compound	space group	system	functional	result
W	-	-0.5% uniaxial strain along [111]	HSE06	density of states within about 0.2 eV of the Fermi level 0.299 states/eV per atom; mean Fermi velocity 9.729 10⁵ m/s
TaAl2	P6/mmm, No. 191	on the lattice of ZrAl2	rSCAN	density of states within about 0.2 eV of the Fermi level 0.993 states/eV per atom; mean Fermi velocity 3.698 10⁵ m/s
BaCu2	P6/mmm, No. 191	on the lattice of BaAu2	LDA	density of states within about 0.2 eV of the Fermi level 0.373 states/eV per atom; mean Fermi velocity 5.554 10⁵ m/s
Ta2NbW3	Cmmm	-	r2SCAN+D3(BJ)-ATM	density of states within about 0.2 eV of the Fermi level 0.730 states/eV per atom